At the HSE06 level, the H-Si pair (H$_{\mathrm{i}}$–Si$_{\mathrm{Ga}}$) in zinc-blende gallium monoarsenide (space group F-43m) (charge +1, spin 1/2, about C3v symmetry, nucleus: As with 4 Ga at 2.43 to 2.46 Å, 3.66 Å from the atom with the most spin, mean of 3 alike) (remark: this charge is never the stable one; the isotropic part lacks core polarization; in a test radical the isotropic part was over 25% off the all-electron value) shows a smallest-magnitude principal value of the ⁷⁵As hyperfine tensor of 36.8 MHz, a ⁷⁵As hyperfine principal component A$_2$ (ordered by magnitude) of 38.4 MHz and a ⁷⁵As A-tensor principal value A$_3$ (ordered by increasing magnitude) of 56.8 MHz.